Calculated properties

Crystal, Symmetry, Case, Functional, Volume [Å³/atom]
Zr3CN2, P-3m1, +2% biaxial strain in the (0001) plane, rVV10, 13.0